Calculated properties

At the r2SCAN ΔSCF level, the complex formed by a hydrogen interstitial defect and a substitutional sulfur dopant in Si (charge +1, atom: S with 3 Si at 2.33 Å, part of the defect) (remark: such values missed their lab check, which had only other elements; one k-point can split like atoms by about 0.3 eV) shows an initial-state part of the S 2p shift (relative to S on Si's site at charge 0) of 0.24 eV.